First-principles data

Compound, Space group, Theory, Result
Co3Fe2B2, I4_1/amd, r²SCAN, mean atomic volume 9.6 A^3/atom
Li2ZnBe3B2O8, P-4, r²SCAN, net magnetization 0.00 Bohr magnetons per atom